cubic Hf3AuN (Pm-3m, #221), biaxial ε_∥ = +1%, (110) plane | r2SCAN meta-GGA | volume: 17 Å3/atom